Calculated properties

reaction Ru(Cp)* + H* → Ru* + CpH* on Ru(10-11) by harmonic transition-state theory on r2SCAN+rVV10//rev-vdW-DF2 (remark: the same calculation in rev-vdW-DF2 missed its lab check on barriers; the path may rise further; only an estimate, as no saddle converged) → log10 of the forward rate constant in s⁻¹ at 200 °C, per site at unit coverages -13.8, log10 of the forward rate constant in s⁻¹ at 300 °C, per site at unit coverages -9.4, log10 of the forward rate constant in s⁻¹ at 400 °C, per site at unit coverages -6.3, 300 °C reverse rate constant per site at unit coverages, log10(k/s⁻¹) -3.9
dissociation of adsorbed HCHO into adsorbed CH2 and O on Mo(321) by harmonic transition-state theory on RPBE//rev-vdW-DF2 → log10 of the rate constant of the forward reaction in s⁻¹ at 200 °C 8.8, log10 of the rate constant of the forward reaction in s⁻¹ at 300 °C 9.6, log10 of the rate constant of the forward reaction in s⁻¹ at 400 °C 10.1, 300 °C reverse rate constant per site at unit coverages, log10(k/s⁻¹) -2.8, base-10 logarithm of the reactive sticking coefficient at 300 °C 0.0
reaction Ir(hfac)* → Ir(CF3C(O)CC(CF3)O)* + H* on Ir(211), hfac: hexafluoroacetylacetonate by harmonic transition-state theory on optB88-vdW//rev-vdW-DF2 (remark: the same calculation in rev-vdW-DF2 missed its lab check on barriers) → log10 of the rate constant of the forward reaction in s⁻¹ at 200 °C 7.3, log10 of the rate constant of the forward reaction in s⁻¹ at 300 °C 8.4, log10 of the rate constant of the forward reaction in s⁻¹ at 400 °C 9.2, 300 °C reverse rate constant per site at unit coverages, log10(k/s⁻¹) 5.1
the reaction SiH3F* → SiH2F* + H* on Si-terminated IrSi(011) (axes b < a < c) by harmonic transition-state theory on optB88-vdW//rev-vdW-DF2 (remark: the same calculation in rev-vdW-DF2 missed its lab check on barriers; it probably has a faster way to split; DFT didn't follow the whole path; the saddle is mainly another motion than the bond's breaking) → log10 of the rate constant of the forward reaction in s⁻¹ at 200 °C 12.1, log10 of the rate constant of the forward reaction in s⁻¹ at 300 °C 12.1, log10 of the rate constant of the forward reaction in s⁻¹ at 400 °C 12.1, 300 °C reverse rate constant per site at unit coverages, log10(k/s⁻¹) 1.2, base-10 logarithm of the reactive sticking coefficient at 300 °C -0.5